Computed values

- t-Hf0.5Zr0.5O2:Ba (P42/nmc) with 3.12% Ba on the cation sublattice and 1.56% charge-compensating V_O on the O sublattice, coherent with the (111) plane of the polar phase at +2% biaxial strain, in its own most stable orientation, one SQS supercell (Zr16Hf15BaO63): r2SCAN+rVV10 (remark: the tetragonal cell is distorted, and is tetragonal only on average) average Bader charge per Ba atom 1.55 e, average Bader charge per Hf atom 2.73 e, average Bader charge per Zr atom 2.69 e, average Bader charge per O atom -1.36 e
- Pca2₁ HfO2 with 3.12% Ba on cation sites, compensated by vacancies on 1.56% of O sites, coherent with the (001) plane of the polar phase at +2% biaxial strain, in its own most stable orientation, one SQS supercell (Hf31BaO63): r2SCAN+rVV10 average Bader charge per Ba atom 1.53 e, average Bader charge per Hf atom 2.73 e, average Bader charge per O atom -1.37 e